Calculated properties

Crystal	Symmetry	Theory	Result
Cr2O9W2	R-3c, no. 167	r2SCAN+U	formation enthalpy -2.24 eV/atom
Au3K2Pt	R-3m, no. 166	r2SCAN meta-GGA	volume per atom 21.6 Å³/atom